First-principles data

When Si: silicon with 1 C and 3 O added, and 1 Si removed, structure 8a2c15 is calculated with PBEsol, the energy relative to the starting structure is -0.15 eV.